Simulation summary

transition-state theory on rev-vdW-DF2//r²SCAN+rVV10 run on bare TiN(100) slab, reaction MoO2Cl2 → MoO2Cl* + Cl* at a full inhibitor layer of 1,2,4-triazole (bound by triazole → C2H2N3* + ½ H2; 5.6 per nm²), 1.78 nm² cell, gas at 10 Pa (remark: not checked against measurements; its electronic state is in doubt; with estimated vibrations) finished: Arrhenius activation energy of the reaction from the adsorbed state (400 °C) = 1.98 eV, log10 of the rate constant of the reaction from the adsorbed state in s⁻¹ (400 °C) = -1.6, log10 of the forward rate per site in s⁻¹, ignoring the reverse reaction (400 °C) = -10.8
r²SCAN+rVV10 run on one Mo atom on a perfect InSe monolayer without a substrate, where it lands (remark: this method missed its lab check) finished: distance from the sheet's mid-plane = 4.36 Å